- VSi2 (vanadium disilicide) (space group No. 180), migration of the bromine interstitial, at rest Br takes a site of Si and pushes that atom out, in the fastest direction, within the (001) plane, under 1 bar each of HBr and H2, as if the solution stayed dilute and no compound formed: r2SCAN+rVV10 + harmonic transition-state theory on rescaled r2SCAN geometries and vibrations (remark: not checked against measurements; the lowest interstitial has a host atom off its site, which may take a high barrier to reach; in the undisturbed crystal it would dissolve less, bind to vacancies much more strongly and perhaps move faster; the small cell strains the saddle, raising its energy) log10 of the permeability in atoms/(m s) (100 °C) -121.3, log10 of the permeability in atoms/(m s) (400 °C) -60.0, log10 of the permeability in atoms/(m s) (800 °C) -31.5
- polar orthorhombic (Pca21) Hf0.5Zr0.5O2 with La on 6.25% of the cation sites and H on 3.12% of the anion sites, stress-free, one quasi-random Hf15Zr15La2O62H2 cell, uniform polarization reversal with the polar and spacer layers swapping roles: DFT-LDA (remark: not checked against measurements) energy of the reversed state relative to the start, with the dopants left in place 35.2 meV per formula unit, spontaneous polarization (half the charge switched along c) 52.8 μC/cm²
- AbC CbA-stacked HfSSe/SnS2 heterobilayer with HfSSe on top, ordered Se-Hf-S from the bottom, sites lettered from the bottom, anions in capitals, strained to a common lattice: HSE06-D3(BJ) on r2SCAN+rVV10 geometries (remark: not checked against measurements) electrostatic potential step (vacuum above minus below) -18.9 mV
- Ti–N bond cleavage in TiF3-NH2 (a cluster model of the oxidized titanium nitride surface) by F⁻ in aqueous solution, 3 further explicit waters, etchant at 1 mol/L, a path on which the metal first binds the new group: ωB97M-V/SMD//B3LYP-D4 (remark: this method missed its lab check; includes the metal's uptake of water; the metal may hold too few waters) Gibbs energy of the reactant complex relative to the separated reactants (25 °C) -100.6 kJ/mol
- intergranular diffusion of Ag along the Σ5 (310)[001] symmetrical tilt boundary in fcc Rh: DFT (PBEsol) (remark: the same calculation in r2SCAN missed its lab check; may depend on the cell's width) activation energy including any defect formation (along [001]) 2.10 eV, activation energy including any defect formation (along [1-30]) 2.26 eV, activation energy in the easiest direction minus the bulk's -1.72 eV, activation energy in the easiest direction minus the bulk's, plus the segregation energy -2.44 eV
- amorphous In-Ga-Zn oxide (In:Ga:Zn = 4:1:1), In atom (bonded to 6 O at 2.08 to 2.27 Å), defect-free, quenched sample 6: HSE06 on r2SCAN geometries (remark: such values missed their lab check, which had only other elements; a learned potential made the glass) quadrupole coupling C_Q of ¹¹⁵In -131 MHz
- β-Si3N4(0001) with 6.0 NH2 and 6.0 NH per nm², band of the antisymmetric Si-C stretch of CH3 bonded to Si (mixed with the rock of CH3 bonded to Si; the lower in wavenumber of 2 such; one mode per cell) at the reacting site after the step N-H* + SiMe3(NMe2) → N-SiMe2(NMe2)* + CH4, 1.5 nm² cell: r2SCAN+rVV10 (remark: such values missed their lab check in r2SCAN+rVV10; the product may have lower forms) harmonic wavenumber 675 cm-1, harmonic wavenumber with D in place of H 542 cm-1
- amorphous Al2O3 on amorphous InGaZn4O7, Al atom (bonded to 5 O at 1.75 to 2.08 Å; bonded to the added O; 2.1 Å into the amorphous Al2O3 from the interface) at interstitial O (charge -2; 0.3 Å into the amorphous Al2O3 from the interface) in a stack: PBEsol ΔSCF on HSE06 geometries (remark: atoms' shifts narrowly missed their lab check; one small model of the interface; includes a wider rearrangement of the stack; atoms move off their sites; the frozen core made Al's shifts 12% off in test molecules) core-level Al 2p binding-energy shift (relative to the mean line inside the amorphous Al2O3 without the defect) -0.52 eV, initial-state part of the Al 2p shift (relative to the mean line inside the amorphous Al2O3 without the defect) -0.43 eV, final-state (screening) part of the Al 2p shift (relative to the mean line inside the amorphous Al2O3 without the defect) -0.09 eV
- antipolar o-HfO2 (Pbca) with 6.25% La cation substitution compensated by 1.56% vacancies on the O sublattice, clamped to the polar phase's (111) plane at +1% biaxial strain, in its own lowest orientation, one quasi-random Hf30La2O63 cell: DFT-LDA (remark: not checked against measurements) shortest edge of the pseudocubic cell 5.002 Å, middle edge of the pseudocubic cell 5.058 Å, longest edge of the pseudocubic cell 5.224 Å
- gaseous iBu, name: isobutyl radical: G0W0@ωB97X-D3(BJ)//ωB97X-D3(BJ) (remark: not checked against measurements) binding energy of occupied level 7 (counted from the highest, with levels of like energy grouped) 15.2 eV, binding energy of occupied level 8 (counted from the highest, with levels of like energy grouped) 15.6 eV, binding energy of occupied level 9 (counted from the highest, with levels of like energy grouped) 15.9 eV, binding energy of occupied level 10 (counted from the highest, with levels of like energy grouped) 18.6 eV, binding energy of occupied level 11 (counted from the highest, with levels of like energy grouped) 18.9 eV, binding energy of occupied level 12 (counted from the highest, with levels of like energy grouped) 21.4 eV
- corundum (aluminium oxide), N_i center, charge +3, no free-carrier scattering, averaged over directions: HSE06 (partly with r2SCAN force constants) + T-matrix and Boltzmann transport (remark: the same calculation in r2SCAN missed its lab check on dopants that give free carriers; the defect's scattering is probably a little low) threshold defect concentration (lowering the lattice thermal conductivity at 300 K by 10%) 2.3e+19 cm⁻³, threshold defect concentration (lowering the lattice thermal conductivity at 300 K by 50%) 3.8e+20 cm⁻³
- HfB2 (hafnium diboride) (space group No. 191), migration of the vanadium interstitial: RPBE on r2SCAN geometries (remark: not checked against measurements; may not be converged with the cell's size) solution energy at the highest saddle (against bulk V) 12.07 eV
- amorphous InZnO_x (In/Zn = 5/1), O atom (bonded to 3 In and 1 Zn; 3.45 Å from the defect) at an O vacancy (charge 0; the missing O was bonded to 2 In and 1 Zn; nearest metals Zn at 1.7 Å, In at 2.1 Å, In at 2.5 Å, Zn at 2.7 Å and In at 3.0 Å): r2SCAN meta-GGA (remark: not checked against measurements; a learned potential made the glass; it may ionize in a larger cell; with the core hole its sign may differ) initial-state O 1s binding-energy shift (relative to its element's mean in the defect-free film) 0.20 eV, initial-state O 1s binding-energy shift (relative to the same atom without the defect) 0.38 eV
- bare Co(0001), O atom (in OH; bonded to H, and to 3 Co of the surface) of the adsorbed product of the step H2O → OH* + H* (H2O dissociates at a bond to H), coverage 1.19 per nm²: r2SCAN+rVV10 (remark: the product may have lower forms) bond length O-H 0.96 Å, shortest bond length O-Co (to the surface) 1.96 Å, longest bond length O-Co (to the surface) 2.02 Å, height above the adsorbate-free surface's top heavy atom 1.4 Å
- MgZn7Se8 (space group F-43m), P on Se's site, an ordered alloy, on the 16e site with 3 Zn + 1 Mg neighbours at a mean 2.47 Å, with the pure elements as reservoirs: rev-vdW-DF2 with HSE06 band edges (remark: not checked against measurements) formation energy with Fermi level in mid gap 1.74 eV, most stable charge with Fermi level in mid gap -1 e
- interstitial oxygen near the interface of SiO2 with Si0.75Ge0.25(001) pseudomorphically strained to Si, 1.7 Å into the Si0.75Ge0.25 from interface 1, bonded to 3 Si at charge +2, bonded to 2 Si at charge 0: TASK (remark: one site in one model; one charge is only metastable; the same calculation in HSE06 missed its lab check) transition level above valence band of Si0.75Ge0.25 (+2/0) -1.09 eV
- an O vacancy near the interface of GeO2 on Ge(001) (model 2), 1.5 Å into the Ge from interface 1, total charge 0, reaction: Ge-Ge + H2O → Ge-OH + H-Ge: r2SCAN meta-GGA (remark: one path at one site in one model; not checked against measurements) forward barrier 2.12 eV
- α-cristobalite SiO2(101) slab bearing 4.9 single silanols (≡Si-OH) per square nanometer of surface, band of the O-H stretch of weakly hydrogen-bonded OH bonded to Si (the higher in wavenumber of 2 such; 2 modes per cell) at the reacting site before the step O-H* + Hf(MeCp)2Me(OMe) → O-Hf(MeCp)Me(OMe)* + MeCpH, 1.6 nm² cell: DFT (PBEsol) (remark: not checked against measurements) infrared intensity (per cell, field normal to the surface) 3.4 km/mol
- m-zirconium oxide, Ni_Zr center, charge -1, spin 1/2, about C1 symmetry, nucleus: Zr with 7 O at 2.05 to 2.30 Å, 3.8 Å from the atom with the most spin: PBEsol on HSE06 geometries (remark: hardly checked against measurements for such a metal; the isotropic part lacks core polarization) axial ⁹¹Zr hyperfine coupling b (A∥ = a + 2b) 0.25 MHz
- HfO2:(Al,Ta) in the polar Pca2₁ phase, on 6.25% and 6.25% of cation sites respectively, (001) film at -2% biaxial strain, one quasi-random Hf28Al2Ta2O64 cell, uniform polarization reversal with the polar and spacer layers swapping roles: r2SCAN+rVV10 (remark: not checked against measurements) switching barrier 90.1 meV per formula unit, energy of the reversed state relative to the start, with the dopants left in place 9.1 meV per formula unit, spontaneous polarization (half the charge switched along c) 56.9 μC/cm²
- Al(CH3)3F + RuF4 → Al(CH3)2F + Ru(CH3)F4 reaction with all species adsorbed on Al/Ru-terminated RuAl(110): harmonic transition-state theory on r2SCAN+rVV10//rev-vdW-DF2 (remark: the same calculation in rev-vdW-DF2 missed its lab check on barriers; the path may not begin at the reactant's pose; the slab's lower magnetic state isn't used; further bonds break past the saddle) log10 of the backward rate constant in s⁻¹ (300 °C, per site at unit coverages) -0.5
- HfO2 (hafnium dioxide) (space group No. 29), cleavage fracture on (100) planes, polar orthorhombic structure, axes b < c < a, cut between atomic planes 0.17 Å apart, with O outermost on both sides: PBEsol on rescaled r2SCAN geometries (remark: not checked against measurements; may depend on the slab's thickness; not fully relaxed) relaxed work of separation (both faces together, in the 1×1 cell) 3.29 J/m²
- reaction producing ScF2(OOH)(H2O) plus Sc(OH)3(H2O) from Sc(OH)2(OScF2(H2O))(H2O) and H2O2 in aqueous medium, undissociated molecules at 1 mol/L in pure water, no explicit solvent: PBE0-D3(BJ)/SMD//B3LYP-D4 (remark: checked against only a few measurements) Gibbs energy of reaction at 25 °C 27.6 kJ/mol
- CH3OH* → CH2OH* + H* on Ru(0001) with 3.1 Me-amd per nm², 1.59 nm² cell, Me-amd: N,N'-dimethylacetamidinate: r2SCAN+rVV10//rev-vdW-DF2 (remark: the same calculation in rev-vdW-DF2 missed its lab check on clean surfaces' barriers) activation barrier from the adsorbed reactant 0.60 eV, reverse activation barrier from the separately adsorbed products 1.09 eV, energy of the transition state relative to the gas-phase reactant 0.25 eV
- amorphous Ga-Zn oxide (Ga:Zn = 5:1), O atom (bonded to 2 Ga and 1 Zn; 3.58 Å from the defect) at interstitial H (charge -1; as a hydroxyl; nearest metals Ga at 2.3 Å, Ga at 2.5 Å, Ga at 2.6 Å, Zn at 2.7 Å and Ga at 2.9 Å): HSE06 on r2SCAN geometries (remark: such values missed their lab check; a learned potential made the glass; metals trap two of the electrons; the sign means little, as η is near 1) quadrupole coupling C_Q of ¹⁷O 4.48 MHz
- pristine (111) facet of Pt, ordered monolayer of the amine C12H27N (R-NH2 → RNH2*, R = dodecyl): BEEF-vdW on rev-vdW-DF2 geometries (remark: this kind of calculation missed its lab check) packing density with the lowest energy per molecule (out of 3.75, 4.28 and 5) 3.75 molecules/nm²
- pristine Mo(110) slab, band of the symmetric N-C stretch of CH3 bonded to N (one mode per cell) at the reacting site before the step NMe2* + H* → HNMe2 (earlier: HNMe2 dissociates at a bond to H), 1.1 nm² cell: r2SCAN+rVV10 mean length of the stretching bonds 1.469 Å, Cartesian force constant between the bond's two atoms (along the bond) 17.6 eV/Å²
- AlAs (F-43m) with C on 6.25% of the Al sites (1.4×10²¹ cm⁻³), periodic array of neutral dopants, at the undoped r2SCAN lattice, no spin-orbit coupling: LAK on r2SCAN geometries (remark: not checked against measurements) calculated change in the band gap on doping (between the host-like band edges) -0.085 eV
- conversion of adsorbed cyclo[CCCHCHCH] to adsorbed CHCHCHCC on HfN(100) terminated by both Hf and N: RPBE//rev-vdW-DF2 (remark: the saddle has no imaginary mode on a rigid slab; the barrier may be too low, as DFT didn't follow the whole path) activation barrier from the adsorbed reactant 1.34 eV
- CH3CHCH2* → CH3CCH2* + H* on Al/Cu-terminated θ-CuAl2(101): harmonic transition-state theory on optB88-vdW//rev-vdW-DF2 (remark: the same calculation in rev-vdW-DF2 missed its lab check on barriers) log10 of the forward rate constant in s⁻¹ (200 °C) 1.6, log10 of the forward rate constant in s⁻¹ (300 °C) 3.6, log10 of the forward rate constant in s⁻¹ (400 °C) 5.0, log10 of the backward rate constant in s⁻¹ (300 °C, per site at unit coverages) 2.1, log10 of the reaction probability per collision from the gas (300 °C) -9.8
- amorphous InZnO_x (In/Zn = 1/3), O atom (bonded to 1 In and 2 Zn; 2.47 Å from the defect) at interstitial H (charge -1; as H on metal; nearest metals Zn at 1.6 Å, Zn at 1.7 Å, In at 3.0 Å, Zn at 3.0 Å and In at 3.1 Å): LAK on r2SCAN geometries (remark: such values missed their lab check; a learned potential made the glass; the structure isn't a minimum in HSE06; usually not the lowest form at this charge) quadrupole coupling C_Q of ¹⁷O 5.14 MHz
- the gas-phase abstraction HfI4 + SiCl3 → HfI3 + SiCl3I: PW6B95-D3(BJ)//ωB97X-D3(BJ) (remark: the same calculation in ωB97M-V missed its lab check on activation energies; the saddle lies below the separated products; part of the path wasn't followed, so the barrier may be higher; strong spin-orbit coupling is left out) transition-state enthalpy at 298 K (relative to the separated reactants, doublet path) 12.3 kJ/mol